First-principles data

When hydrogen interstitial (H_i) in amorphous In-Ge oxide with In:Ge = 5:1 (155-atom sample no. 6) is calculated with HSE06 + transition-state theory with r²SCAN prefactors (remark: a learned potential made the glass; the activation energy is too high, to judge by measurements on In-Ga-Zn oxides), the activation energy Ea for diffusion of the defect with charge +1 between 100 and 400 °C is 1.00 eV and the log₁₀(D₀ / cm² s⁻¹) for charge state +1, 100–400 °C is -2.2.
When H_i in a-In-Hf-Zn-O (In:Hf:Zn = 3:1:2) (145-atom sample no. 3) is calculated with HSE06 (relaxed in HSE06) + transition-state theory with r²SCAN prefactors (remark: a learned potential made the glass; the activation energy is too high, to judge by measurements on In-Ga-Zn oxides), the activation energy Ea for diffusion of the defect with charge +1 between 100 and 400 °C is 1.23 eV and the log₁₀(D₀ / cm² s⁻¹) for charge state +1, 100–400 °C is -1.7.
When hydrogen interstitial (H_i) in amorphous In-Sn oxide with In:Sn = 5:1 (155-atom sample no. 3) is calculated with r²SCAN + transition-state theory (remark: a learned potential made the glass; the activation energy is too high, to judge by measurements on In-Ga-Zn oxides), the activation energy Ea for diffusion of the defect with charge +1 between 100 and 400 °C is 1.34 eV and the log₁₀(D₀ / cm² s⁻¹) for charge state +1, 100–400 °C is -0.6.